DFT results

Rb₂Au₆Se₃S (Cm, no. 8) by optB86b-vdW (remark: doubtful: it includes the strain energy of another functional's geometry) -> heat of formation -0.40 eV/atom